Calculated properties

When KCo2Se2 [I4/mmm] is calculated with PBEsol+DMFT, the largest long-lived d-shell local moment in the paramagnetic state is 0.641 μ_B, the maximum instantaneous local moment of a d shell is 1.577 μ_B and the ratio of the quasiparticle effective mass to the band mass is 1.884.
We ran PET-OMat-S (machine-learned potential) on hexagonal Mg₆Y₂Zr [P6/mmm] (remark: without LO-TO splitting) and found that its highest-frequency Γ mode without LO–TO splitting is 281 cm⁻¹.
When Cr substituting for Sn in 2H-tin(IV) sulfide (1/9 substitution) is calculated with rVV10 (remark: doubtful: the moment doesn't fit the electron count, so bands are partly filled on this k-mesh), the total magnetization of the cell is 2.28 μ_B and the maximum site-projected spin moment is 2.574 μ_B.
We ran SCAN+rVV10 on the hexagonal MgScGa (101̄0) surface [P6₃/mmc] (12.3 Å thick film) (remark: doubtful: it includes the strain energy of another functional's geometry) and found that its surface energy is 1.81 J/m^2.
We ran r²SCAN on a neutral U-on-Ni antisite defect (6-fold site) in AuBe5-type UNi₅ (24 atoms per supercell) and found that its average outward relaxation of the first-neighbor shell around the defect is 0.064 Å and its displacement d_max of the most displaced host atom is 0.111 Å.
When tetragonal Sc₂GaSn₃ [I4₁/amd] is calculated with HISS, the calculated band-gap energy is 0.00 eV.
We ran r²SCAN on trigonal VWAl [P3m1] and found that its D(E) averaged from about 0.2 eV below to about 0.2 eV above E_F is 0.355 states/eV per atom and its average Fermi velocity is 4.656 10⁵ m/s.
We ran r²SCAN+SOC on the orthorhombic NbRu₆Al₅ (0 0 1) surface [Immm] (19.1 Å thick film) and found that its D(E) averaged from about 0.2 eV below to about 0.2 eV above E_F is 0.677 states/eV per atom.
When a neutral Te vacancy (site 1 of 6) in triclinic scandium(III) telluride [P1̄] (40 atoms per supercell) is calculated with B3LYP (remark: doubtful: the moment doesn't fit the electron count, so bands are partly filled on this k-mesh), the calculated widest band gap in the vicinity of the Fermi level is 0.509 eV, the calculated highest occupied to lowest unoccupied eigenvalue gap is 0.000 eV, the total magnetization of the cell is 1 μ_B and the maximum site-projected spin moment is 0.141 μ_B.
When Pt12GaPbAl2 [I4/mmm] is calculated with MACE-MPA-0 (machine-learned potential), the speed of sound (shear waves, polycrystal) is 1.807 km s⁻¹ and the Debye temperature (elastic) is 241.9 K.
We ran HSE06 on rhombohedral CsNa₂Bi [R3̄m] and found that its calculated widest band gap in the vicinity of the Fermi level is 0.347 eV and its calculated highest occupied to lowest unoccupied eigenvalue gap is 0.347 eV.
We ran r²SCAN on Na substituting for Li in KLi2LuSb2 [P-3m1] (1 in 18) and found that its substitutional energy is 0.49 eV.